Computed values

Compound  Symmetry  System  Method  Remark  Result  measured
Al3GaPSb3  Amm2  -  PBEsol  -  formation energy -0.14 eV/atom  -
Sc2InAl3N6  P31m  -  LAK  doubtful: it includes the strain energy of another functional's geometry  mixing energy relative to InAlN2 and ScAlN2 in the P3m1 structure -2.038 meV per atom  -
SbTiO3  R3m  (11-20) face, 8.5 Å thick layer  r2SCAN  doubtful  average DOS within approximately ±0.2 eV of the Fermi level 0.276 states/eV per atom; spin polarization near the Fermi level 82.83 %  -
W2MoSiGe5  C2  (001) face, 13.5 Å thick layer  PBE  doubtful: it includes the strain energy of another functional's geometry  surface energy σ 1.13 J m-2  -
InBP2  R3m  V(In)[0] center, 28-atom supercell, referenced to the pure elements  LDA  -  defect formation energy -0.26 eV  -
rutile VO2  P42/mnm  (100) surface, 6.8 Å film  PBEsol  -  average DOS within approximately ±0.2 eV of the Fermi level 0.429 states/eV per atom; spin polarization near the Fermi level 76.06 %; highest spin magnetic moment among all atomic sites 1.442 μB  -
molybdenum (Mo)  -  (111) face, 5.4 Å thick layer  PBEsol  -  calculated bandgap 0.00 eV  bulk Mo (Im-3m): band gap 0 eV (a metal, no gap)
Hf3CrN4  P4/mmm  -  WC  -  magnetization M 0.34 μB per atom  -
1T-HfS2  P-3m1  sheet, 5 layers  HSE06@PBE  -  EA 4.86 eV  -
Ga4AlAs5  R3m  -  PBE  -  calculated bandgap 0.37 eV  Al0.2Ga0.8As (alloy, F-43m): band gap 1.7 eV (film, host layers of quantum well solar cell)
LiAg3  P63/mmc  V(Ag)[0] center, supercell size: 24 atoms  PBEsol  -  average DOS within approximately ±0.4 eV of the Fermi level 0.285 states/eV per atom  -
Hf4ZrSe10  C2/m  -  vdW-DF-C09  doubtful  average electron effective mass 0.47 mₑ  -